Fe2BeGe2 (Pnma)
functional: r²SCAN
net moment: 0.0 μB per atom

Li5Sb (lithium antimonide) (P6/mmm)
functional: GGA-PBE
net moment: 0.0 μB per atom

Er3OsSi2 (erbium osmium silicide) (P63/mcm)
functional: r²SCAN
remark: 4f moments left out
net moment: 0.0 μB per atom

Ba2FeTiO6 (barium iron titanium oxide) (R-3m)
functional: r²SCAN
net moment: 0.0 μB per atom

MnRh2Be (P4/mmm)
functional: GGA-PBE
net moment: 0.0 μB per atom

ZnC2O4Cl2 (P-1)
functional: r2SCAN+D4
net moment: 0.0 μB per atom

SmHoIn2O6 (samarium holmium indium oxide) (Amm2)
functional: optB86b-vdW
remark: 4f moments left out
net moment: 0.0 μB per atom

VFeBC (Cmcm)
functional: r²SCAN
net moment: 0.4 μB per atom

FeS (P4/nmm)
functional: HSE
net moment: 0.0 μB per atom

SrPbWO5 (strontium lead tungsten oxide) (C2/m)
functional: r²SCAN
net moment: 0.0 μB per atom

HgAu2SnTe4 (mercury gold tin telluride) (Pc)
functional: r2SCAN+rVV10
net moment: 0.0 μB per atom

MnCr2TcO6 (manganese chromium technetium oxide) (R3)
functional: r2SCAN+U
net moment: 0.8 μB per atom